Mg3Hf5ZrN3 (Cm) by DFT (r2SCAN) (remark: doubtful) → alloy formation enthalpy from the C2/m parent compounds MgZr2N and MgHf2N -0.985 meV atom⁻¹
ordered MgSn0.75Ge0.25N2 (P1) by DFT (PBEsol) (remark: without LO-TO splitting) → highest Γ-point phonon frequency 693 cm⁻¹
HfPtNiGa (F-43m) by PET-OMat-S (machine-learned potential) (remark: without LO-TO splitting) → highest Γ-point phonon frequency 156 cm⁻¹
Cs2KLa3Te6 (C2/m) by DFT (PBEsol) → calculated bandgap 1.55 eV